crystal  symmetry  system  functional  result  measured
monoclinic NiBi$_6$Br  #8  -  r²SCAN+rVV10  ratio of the highest to the middle plasma frequency 3.4  -
orthorhombic Hg$_2$SbF$_7$  #63  -  r²SCAN+D4  net moment 0.00 μB per atom  -
LiIrS2  P-3m1  temperature: 300  DFT-r2SCAN  lattice thermal conductivity in its best direction at 300 K by the Boltzmann equation in r2SCAN 18.87 W/(m K); lattice thermal conductivity in r2SCAN at 300 K in the worst direction 1.84 W/(m K); ratio of the lattice thermal conductivity in r2SCAN at 300 K in the best direction to that in the worst 10.2; mean lattice thermal conductivity with one isotope of each element at 300 K by the Boltzmann equation in r2SCAN 13.31 W/(m K); mean width of the phonons, as a share of their frequency, in r2SCAN at 300 K 2.1 %; share of the lattice thermal conductivity that is tunnelling between modes at 300 K by the Boltzmann equation in r2SCAN 1 %  -
hexagonal Zr$_2$PN  #194  -  DFT-r2SCAN  density 6.23 g/cm³; energy above competing phases 94 meV/atom; states at Fermi level 0.15 per eV per atom  -
tetragonal KLi$_2$TaS$_4$  #121  -  DFT-HSE06  theoretical least direct gap 3.49 eV  -
α-distrontium diphosphate  -  -  the Bethe-Salpeter equation (on r²SCAN's bands, from G0W0's gap)  theoretical photon energy of the first bright exciton (counted from G0W0's gap) 8.09 eV  -
tetragonal YAgS$_2$  #113  -  DD-r²SCANH with spin-orbit coupling  theoretical band gap 2.49 eV  -
rhombohedral BiIrTe  #146  -  rev-vdW-DF2  density 12.32 g/cm³; energy above competing phases -57 meV/atom  BiIrTe (pyrite-type derivative): density = 12.79 g/cm³ (298 K, X-ray density)
ZnGa2GeO6  R3  -  DFT-r2SCAN  mean electron mass 0.26 electron masses  -
trigonal ordered Rb$_{0.5}$Li$_{0.5}$HgSb  #164  -  DFT-r2SCAN  energy of formation -0.38 eV per atom  -
erniggliite (Tl$_2$SnAs$_2$S$_6$)  -  -  rev-vdW-DF2  net moment 0.00 μB per atom  -
Cd3SCl4  P-3m1  -  PBE+D3  net moment 0.00 μB per atom  -
trigonal Mg$_2$Cd$_2$Ta$_2$O$_9$  #165  -  DFT-r2SCAN  volume 12.0 Å³ per atom  -
cotunnite-type calcium difluoride  -  compare: structure  DFT (LDA)  theoretical band gap in LDA 7.99 eV  CaF2 (Fm-3m): band gap = 12.5 eV
HfS3  P21/m  -  r²SCAN+rVV10  density 5.58 g/cm³; energy above competing phases -39 meV/atom; cohesive energy 5.37 eV/atom  density = 5.7 g/cm³
orthorhombic TiMoB$_2$  #26  -  DFT-PBE  net moment 0.00 μB per atom  -